Within DFT (LDA), SnSi5Ge3C3 [Pm] (remark: doubtful: it includes the strain energy of another functional's geometry) is found to have an energy relative to the composition-weighted average of SnSi₅Ge₆ and SnSi₅C₆ in their Pm forms of 263.3 meV atom⁻¹.
Within SCAN, monoclinic ordered Sn₀.₂₅Si₁.₂₅Ge₀.₅C [Pm] (remark: doubtful: it includes the strain energy of another functional's geometry) is found to have an energy relative to the composition-weighted average of SnSi₅Ge₆ and SnSi₅C₆ in their Pm forms of 393.1 meV atom⁻¹.